DFT-HSE06 run on Ag2LiAsSe4 (I-4) finished: V/N = 25.4 A^3/atom
vdW-DF run on orthorhombic AuSb (Cmcm, no. 63) (remark: doubtful: it relaxed to a cell whose proportions differ from the given one's by over 8%) finished: V/N = 26.6 A^3/atom
PET-OMAD-S (machine-learned potential) run on rhombohedral In3As2 (R-3m, no. 166) finished: V/N = 23.8 A^3/atom
DFT-HSE06 run on Ti4GaB2S (P-6m2) finished: V/N = 13.9 A^3/atom
DFT-r2SCAN run on tetragonal SrZrO2Te (P4mm, no. 99) finished: V/N = 21.5 A^3/atom
r²SCAN+D4 run on tetragonal CuInSiS4 (I-4, no. 82), (001) biaxial strain, ε = +1% finished: V/N = 21.6 A^3/atom
TM run on monoclinic ScPdAu4 (C2/m, no. 12) finished: V/N = 16.9 A^3/atom
DFT-r2SCAN run on CoSb2-type IrN2 finished: V/N = 9.2 A^3/atom
DFT-r2SCAN run on monoclinic Zn4TaPN6 (Cm, no. 8) finished: V/N = 11.5 A^3/atom
DFT-r2SCAN run on RbNa2H3 (Immm), +0.75% uniaxial strain along [001] finished: V/N = 18.4 A^3/atom
Hartree-Fock run on trigonal Zn4STe3 (P3m1, no. 156) finished: V/N = 29.4 A^3/atom
AM05 run on cubic BaAu3Si (Pm-3m, no. 221) finished: V/N = 23.7 A^3/atom